Computed values

Compound & Space group & Case & Functional & Calculated bandgap energy [eV] \\
\hline
BaCa2Mg & - & film with its surfaces parallel to the (110) planes, with a thickness of about 12 Å, orientation given in the ordered crystal's own axes & HSEsol & 0.00 \\
Ag8Al & I4/mmm & - & AM05 & 0.00 \\